Computed values

We ran r2SCAN+rVV10 on Ba3GdTiS6 [R-3c, rhombohedral] and found that its electron density of states mass is 5.1 m_e, its effective density of conduction states at 300 K is 2.9e+20 per cm³, its distance to the next conduction band of its spin is 0.00 eV, its hole mass is 3.4 m_e, its hole density of states mass is 8.8 m_e and its effective density of valence states at 300 K is 6.6e+20 per cm³.